First-principles data

According to rev-vdW-DF2, the reaction Al(C2H5)2(Cp)* → Al(C2H5)2* + (Cp)* on Al/Cu-terminated η2-CuAl(001) (axes b < c < a) (remark: this method missed its lab check; an adsorbate's ring lies on the surface, and has nearly left its metal) has an activation barrier from the adsorbed reactant of 0.26 eV.
At the DFT (PBEsol) level, the band of the Mo-O stretch of O bonded to Mo (one mode per cell) at the reacting site after the step Si-H* + MoOCl4 → Si-MoOCl3* + HCl on Si(100)-(2×1), with one H on each dimer atom (1.2 nm² cell) (remark: the product may have lower forms) shows a mean length of the stretching bonds of 1.670 Å.
According to HISS, V_O near the amorphous-Al$_{2}$O$_{3}$/SnO(001) interface (in SnO, 7.6 Å from interface 2, bonded to 4 Sn atoms) (remark: one site in one model; shallow levels aren't counted) has a stable charge across the gap of SnO of 0.00 e.
At the r²SCAN + one-dimensional multiphonon theory with HSE06 coupling level, a Cl dopant on an As site (ClAs) in GaAs (net magnetization 0 μB (q = +2), 1 μB (q = +1)) (remark: one charge is never the lowest (negative U); one charge would lose its carrier to a band; such values missed their lab check badly, and real capture can be far faster) shows a direct multiphonon capture cross-section at 300 K (electron capture at charge +2) of 2.6e-14 cm².
According to r²SCAN+rVV10, the reaction Si-O + H2S → Si-SH + H-O of one molecule with one Si-O bond in glassy HfSiO$_{4}$ (one selected 1.61 Å bond with a low TS and a low product, the attacked Si bonded to 4 O, the leaving O bonded to 1 Si and 1 Hf at 137° to the bond) (remark: this method missed its lab check on reaction energies; a learned potential made the glass; other bonds change too; the search is unsure in glasses with a metal; the attacked bond doesn't fully break) has a reaction energy (from the free gas and the empty glass, negative if favourable) of -0.19 eV.
According to r2SCAN meta-GGA, Re migration by the interstitial mechanism in Ta2C (space group P-3m1) has a Bader charge of Re (at the transition state) of -0.99 e, a magnetic moment of Re (at the transition state) of 0 μB, a relaxation volume (at the transition state) of 24.3 Å³, a shortest Re-C distance (at the transition state) of 2.07 Å and a shortest Re-Ta distance (at the transition state) of 2.24 Å.
At the r²SCAN+rVV10 level, the reaction H2(g) + Cl* → H* + HCl(g) (exchange with a surface group; the molecule's H atom bonds to the surface group's Cl atom, and the rest of the molecule stays on the surface) at a surface Ga atom on (110)-oriented GaP surface, otherwise free of adsorbates (an adjacent phosphorus terminated by hydrogen, lateral cell area 1.25 nm²) shows a change in the cell's outward dipole (after the step, with any gaseous product gone, from the surface before the step) of 0.22 e Å.
At the r2SCAN meta-GGA level, an O atom (bonded to 3 In and 1 Zn; 2.56 Å from the defect) at an O vacancy with one H 2.7 Å away (charge -1; as H on metal; the missing O was bonded to 3 In and 1 Zn; the metals nearest to the vacant site are In at 1.5 Å, In at 2.1 Å, Zn at 2.2 Å, In at 2.4 Å and In at 3.7 Å) in a-InZnO (In:Zn = 2:1) (remark: not checked against measurements; a learned potential made the glass; it may ionize in a larger cell; metals trap two of the electrons, and in HSE06 such forms are almost never as stable as charge +1; without the cell's charged background, about 0.2 eV higher per unit of positive charge; with the core hole its sign may differ) shows an initial-state O 1s binding-energy shift (relative to its element's mean in the defect-free film) of 0.02 eV and an initial-state O 1s binding-energy shift (relative to the same atom without the defect) of -0.14 eV.
According to PBEsol ΔSCF on r²SCAN+rVV10 geometries, a B atom (in B2H5; bonded to 3 H and B, and to N of the surface; B-B 1.85 Å, B-surface N 1.59 Å) of reacted B2H6 (split into B2H5 (on N and Si) and H (on Si)) on adsorbate-free β-Si$_{3}$N$_{4}$(0001) (adsorbed at an areal density of 0.67/nm²) (remark: not checked against measurements; the surface is metastable, as it has a lower form; other products may be lower) has a core-level B 1s binding-energy shift (relative to B bonded to 4 H and B in gaseous B2H6) of -1.24 eV.
According to HSE06 hybrid DFT, Ga substituting for As near the interface of Al$_{2}$O$_{3}$ with the cation-terminated In$_{0.5}$Ga$_{0.5}$As(001) surface (d = 2.6 Å from interface 1 on the In$_{0.5}$Ga$_{0.5}$As side, upper In$_{0.5}$Ga$_{0.5}$As (001) face with cation termination contacting Al$_{2}$O$_{3}$, 2×Ga + 2×In coordination) (remark: one site in one model; includes a wider rearrangement of the stack; not converged with the cell's size; its depth differs with its charge; this method missed its lab check; includes rebonding) has a mass-weighted displacement ΔQ between the charge states (+2/0) of 30.7 amu^½ Å.
According to r²SCAN on HSE06 geometries, Zr on Al's site in wurtzite AlN (space group P63mc) (charge -1, spin 1, about C3v symmetry, nucleus: Al with 4 N at 1.83 to 1.90 Å, 3.2 Å from the atom with the most spin, mean of 6 alike) has a quadrupole coupling eQVzz/h of ²⁷Al of -3.79 MHz and a net spin on the atom (in its Voronoi cell) of 0.015 electrons.
At the r2SCAN meta-GGA level, the Sn–Ag complex (SnZn–AgZn) in ZnO (lowest-energy structure taken separately for each charge) (remark: not checked against measurements) shows a relaxation volume (charge +1, Fermi level at the valence band top) of 18.1 Å³, a relaxation volume (charge +1, Fermi level at the conduction band bottom) of 19.8 Å³, a slope of the formation energy with tensile biaxial strain in the (001) plane (charge +1, Fermi level at the valence band top) of -265 meV/%, a slope of the formation energy with tensile strain under uniaxial stress along [100] (charge +1, Fermi level at the valence band top, minimum over orientations) of -81 meV/% and a slope of the formation energy with tensile strain under uniaxial stress along [100] (charge +1, Fermi level at the valence band top, maximum over orientations) of -64 meV/%.
According to HSE06 hybrid DFT, a Ga vacancy near the interface of SiO2 on the polar faces of GaN (3.3 Å into the GaN from interface 1, the Ga face, (0001), of GaN against SiO2, at a site bonded to 4 N) (remark: one site in one model; a broken-symmetry spin state) has a net spin moment (charge state +1) of 0.00 μB, a shortest distance across the vacancy, N-N (charge state +1) of 3.57 Å and a largest Hirshfeld spin of one atom, on N (charge state +1) of -0.80 μB.
At the r2SCAN meta-GGA level, an O atom (bonded to 2 In and 1 Zn; 3.40 Å from the defect) at an O vacancy holding one H (charge -1; as H on metal; the missing O was bonded to 2 In and 2 Zn; nearest metals Zn at 1.8 Å, Zn at 1.9 Å, In at 2.4 Å, In at 3.1 Å and Zn at 3.5 Å) in amorphous In-Ga-Zn-O (In:Ga:Zn = 2:1:3) (remark: such values missed their lab check; a learned potential made the glass; the structure isn't a minimum in HSE06; it may ionize in a larger cell; metals trap two of the electrons, and in HSE06 such forms are almost never as stable as charge +1) shows a quadrupole coupling C_Q of ¹⁷O of 5.54 MHz and a field-gradient asymmetry η of 0.51.
According to RPBE at r²SCAN's lattice, the Si–N complex (SiY–NO) in cubic Y$_{2}$O$_{3}$ (charge +1, C1 symmetry, local vibrational mode: the 2nd highest of 5) (remark: its lab check passed, but had no case like this) has a harmonic wavenumber of 741 cm-1.
At the RPBE on rescaled PBEsol geometries level, the Mg impurity on the (111) surface of Cu (space group Fm$\bar{3}$m) (unreconstructed stepped (332) slab, type-B close-packed step edge with a triangular microfacet, terraces 11.7 Å across, 7.6 Å of step per Mg impurity, with Mg on an outermost-layer Cu site at the centre of the terrace taken as zero) (remark: not checked against measurements) shows a site energy (in place of a step-edge Cu atom) of -0.11 eV, a site energy (in place of a top-layer Cu atom at the step's foot) of 0.26 eV, a site energy (attached to the step as an adatom, with the extra Cu atom at the bulk's energy) of 0.07 eV and a site energy (as an adatom on the terrace, with the extra Cu atom at the bulk's energy) of 0.49 eV.
At the r²SCAN+rVV10 level, hydroxylated monoclinic ZrO2(-111), with 4.5 bridging OH per nm², after adsorbing 0.8 HCl per nm² (1.33 nm² cell) (remark: a rebuilt layer, which a real surface needn't reach) shows a mean Bader charge before the modification (surface Zr bonded to 1 Cl of the added atoms) of 2.67 e, a mean Bader charge after the modification (surface Zr bonded to 1 Cl of the added atoms) of 2.64 e, a mean length of the intact back bonds to O before the modification (surface Zr bonded to 1 Cl of the added atoms) of 2.177 Å and a mean length of the intact back bonds to O after the modification (surface Zr bonded to 1 Cl of the added atoms) of 2.154 Å.
At the PBEsol on HSE06 geometries level, the Ca–As complex (CaGa–AsN) in GaN (charge +2, spin 1/2, about C1 symmetry, nucleus: Ga with 3 N at 1.88 to 1.89 Å, 2.79 Å from the atom with the most spin) (remark: the isotropic part lacks core polarization) shows an isotropic ⁶⁹Ga hyperfine coupling a of 8.90 MHz and an axial ⁶⁹Ga hyperfine coupling b (A∥ = a + 2b) of 6.45 MHz.
At the HSE06-D3(BJ)//r²SCAN+rVV10 level, the reaction Si3H8(g) → Si3H7* + H* (dissociative adsorption) at the two atoms of one dimer (bare Ge and bare Ge) on adsorbate-free Ge(001)-(2×1) (slab model with a 2.56 nm² lateral cell) (remark: r2SCAN+rVV10 missed its lab check on barriers) shows an activation barrier (from the adsorbed state) of 0.65 eV, a transition-state energy (relative to the separated reactants) of -0.42 eV, a reverse barrier of 1.75 eV and an overall barrier (largest rise from any state to a later one) of 0.65 eV.
According to LAK with a full core hole on r²SCAN geometries, an O atom (neighbours Zn at 2.01 Å (which has 4 O), Zn at 2.01 Å (5 O), In at 2.09 Å (5 O), Zn at 2.10 Å (4 O)) in amorphous In-Zn oxide (In:Zn = 1:3) (defect-free, quenched sample 6, 1 eV broadening, energy scale calibrated to ZnO's measured peak) (remark: such values missed their lab check; a learned potential made the glass) has an onset of the O K-edge absorption (where the cross-section reaches 0.25 Mb) of 531.54 eV, a centroid of the O K-edge absorption (over 528 to 548 eV) of 538.57 eV, a peak energy of the O K-edge absorption (1st of 5 peaks) of 534.8 eV, a peak energy of the O K-edge absorption (2nd of 5 peaks) of 537.0 eV, a peak energy of the O K-edge absorption (3rd of 5 peaks) of 542.4 eV and a peak energy of the O K-edge absorption (4th of 5 peaks) of 544.4 eV.
According to PBE0-D3(BJ)/SMD//B3LYP-D4, the aqueous oxidation of the Ge-H bond of GeH(SiH3)2-H (a cluster model of SiGe) by H2O2 with HCl (3 further explicit waters, etchant at 1 mol/L, its parts already together, one-step oxidation) (remark: this method missed its lab check; B3LYP-D4 and ωB97M-V disagree, so the saddle may be misplaced; ωB97M-V's barriers for Ge and SiGe are far above those from measured etch rates) has a Gibbs energy barrier at 25 °C (largest rise from the reactants or any minimum reached first) of 107.3 kJ/mol and a log10 of the Eyring rate per bond in s⁻¹ (25 °C, 1 mol/L of preassociated etchant) of -6.0.
According to rev-vdW-DF2, the reaction Rh(CH2CHCHCH2)(Cp)* + H* → Rh(CH2CHCHCH2)* + CpH* on Rh(111) precovered with 12.7 H per nm² (slab area 1.57 × 10⁻¹⁴ cm² per cell) (remark: this method missed its lab check on clean surfaces' barriers; the clean surface's value is doubtful; the barrier may be too low, as DFT didn't follow the whole path; the clean surface's cell may differ in width) has an energy of the transition state less that on the clean surface, both relative to the gas of 0.21 eV.
At the rev-vdW-DF2 + harmonic transition-state theory level, outward diffusion of O at the Al/Rh-terminated RhAl(110) surface (1.3 O atoms/nm², from its most stable site up to 2.15 Å deep to that on the surface) (remark: not checked against measurements) shows a log10 of the rate constant in s⁻¹ (200 °C) of 12.0, a log10 of the rate constant in s⁻¹ (300 °C) of 12.0 and a log10 of the rate constant in s⁻¹ (400 °C) of 12.1.
According to harmonic transition-state theory on optB88-vdW//rev-vdW-DF2, cleavage of SiH$_{3}$CH$_{3}$* into SiH$_{2}$CH$_{3}$* and H* on CoSi(100) with Co/Si termination and 1.9 preadsorbed Cp per nm² (slab area 1.56 × 10⁻¹⁴ cm² per cell) (remark: the same calculation in rev-vdW-DF2 missed its lab check on clean surfaces' barriers) has a log10 of the backward rate constant in s⁻¹ (300 °C, per site at unit coverages) of 9.2 and a log10 of the reaction probability per collision from the gas (300 °C, if the layer doesn't block it) of 0.0.